First-principles data

* Si3Ge2Sn [Cm], magnesium incorporated on the tin sublattice (MgSn) (next to 4 Ge), sublattice concentration 1/6: DFT-HSE06 (remark: doubtful: it includes the strain energy of another functional's geometry) substitution energy 1.22 eV
* Fe2Ni5 (100) [C2/c], film thickness 10.9 Å: DFT-r2SCAN density of states within about 0.2 eV of the Fermi level 0.781 states/eV per atom, spin polarisation near the Fermi level -66.22 %, largest spin moment on one atom 3.135 μB
* SnPtS2Se2, nanosheet: DFT-PBEsol (remark: doubtful) electron affinity 4.54 eV
* MgCdZnO3 [P63mc], neutral cadmium vacancy (VCd), supercell size: 48 atoms, reference: pure elements: DFT-r2SCAN formation energy 5.10 eV
* Zr10Ga6N [P-31m]: DFT-PBEsol density of states within about 0.4 eV of the Fermi level 0.833 states/eV per atom
* Ga6Al2As7Sb [Pmm2], neutral Ga vacancy (site 3 of 3), 32-atom cell, from the pure elements: DFT-HSE06 (remark: doubtful: it includes the strain energy of another functional's geometry) formation energy 3.75 eV
* Mg2AuAg [Fm-3m], lithium incorporated on the magnesium sublattice (LiMg), sublattice concentration 1/16: DFT-HSE06 (remark: doubtful: it includes the strain energy of another functional's geometry) substitution energy 0.09 eV
* TiRh2Al [I4/mmm], neutral titanium vacancy (VTi), supercell size: 32 atoms, reference: pure elements: PET-OMAD-S (machine-learned potential) formation energy 2.38 eV
* kesterite-type Cu2ZnGeTe4, scandium incorporated on the copper sublattice (ScCu) (site 2 of 2), sublattice concentration 1/8: r²SCAN+SOC (remark: doubtful: it includes the strain energy of another functional's geometry) substitution energy -1.24 eV
* Mg3Y2Au4, (10-10) film, about 8 Å thick (on the ordered crystal's own axes): DFT-HSE06 theoretical band gap 0.00 eV
* Tl2MnGeCl6 [R-3], neutral interstitial chlorine (Cl_i), 30-atom supercell: DFT (LDA) (remark: not the ground state) net spin moment of the cell 14 μB, largest spin moment on one atom 4.665 μB
* In2PAs [Cm]: DFT-HSE06 lattice constant a 4.246 Å, lattice constant b 7.351 Å, lattice constant c 7.353 Å
* ScZnGaO4 [Imma], cadmium incorporated on the gallium sublattice (CdGa), sublattice concentration 1/4: DFT-PBEsol (remark: doubtful) net spin moment of the cell 0.459 μB, largest spin moment on one atom 0.071 μB
* Sn5Ge3Si4 [P3m1], O substituting for Ge (next to 3 Ge and 1 Sn), 1 in 9: r²SCAN+D3(BJ) substitution energy -0.03 eV
* GeBi2Te4 [R-3m], Cd substituting for Bi, 1 in 8: DFT-r2SCAN theoretical widest gap near the Fermi level 0.921 eV, theoretical gap between filled and empty levels 0.000 eV [observed: undoped GeBi2Te4 (R-3m): band gap = 0.18 eV]
* CoNb3S6 [P6322], zirconium incorporated on the niobium sublattice (ZrNb) (site 1 of 2), sublattice concentration 1/12: DFT-r2SCAN (remark: doubtful: a missing or small moment may come from starting with too little spin, or none) lattice constant a 5.787 Å, lattice constant c 11.67 Å
* Pt2Pd3Cu (110) [P4/mmm], film thickness 3.9 Å: r²SCAN+SOC (remark: doubtful) density of states within about 0.2 eV of the Fermi level 1.278 states/eV per atom
* Zr2TiCu [P4/mmm], (110) surface, 4.3 Å film: DFT-r2SCAN work function 3.90 eV
* SrNiH6 [R-3m], neutral Sr vacancy, 32-atom cell, from the pure elements: PET-OMat-S (machine-learned potential) formation energy 6.19 eV
* Pd5Au [Cmmm]: PET-OMat-S (machine-learned potential) lowest optical phonon at the zone centre (negative if imaginary) 101.9 cm⁻¹
* Pt2Zn3Sn2 [P63/mmc]: optPBE-vdW density of states within about 0.4 eV of the Fermi level 0.277 states/eV per atom
* MgAu5Ag2 [C2/m], zinc incorporated on the magnesium sublattice (ZnMg), sublattice concentration 1/4: DFT-HSE06 substitution energy 0.99 eV
* Pd2AuZn [P4/mmm], neutral gold antisite on the zinc site (AuZn), 32-atom supercell: r²SCAN+SOC density of states within about 0.4 eV of the Fermi level 0.270 states/eV per atom
* V5Cr [Cmmm], (100) surface, 10.4 Å film: DFT-HSE06 theoretical band gap 0.00 eV
* Cd4HgSe2Te3 [R3m]: PET-OMat-S (machine-learned potential) shear modulus (Hill average) 13.93 GPa, Young's modulus (Hill average) 37.13 GPa, elastic constant C11 59.87 GPa, elastic constant C12 27.47 GPa, elastic constant C13 23.68 GPa, elastic constant C33 63.64 GPa
* Ga3AlP2Sb2 [Cm]: DFT-r2SCAN volume 24.6 Å³ per atom
* Co2Cu3Al2 [R3m], (11-20) surface, 5.2 Å film: DFT-r2SCAN mean distance to the nearest neighbour 2.414 Å, distance between the film's outermost nuclei 4.212 Å, shortest distance between two atoms 2.311 Å
* CdGePAs (010) [Cc], film thickness 8.2 Å: PBEsol+D3(BJ) (remark: doubtful: it includes the strain energy of another functional's geometry) surface energy 0.93 J/m²
* Pt7Ag5 [P2/m], neutral platinum vacancy (VPt) (next to 7 Ag and 5 Pt), 24-atom supercell: DFT-HSE06 density of states within about 0.4 eV of the Fermi level 0.538 states/eV per atom
* Na3HoCl6 (010) [P21/c], film thickness 3.6 Å: HSE03 largest spin moment on one atom 3.924 μB
* Fe7Ni3, slab cut parallel to the (100) plane, approximately 13 Å thick, {110} in cubic notation, with ruthenium replacing the outermost iron: BLYP work function 3.96 eV
* Mg6SnO8 [Fm-3m], Au substituting for Mg, 1 in 24: optB86b-vdW+U (remark: doubtful) theoretical widest gap near the Fermi level 1.650 eV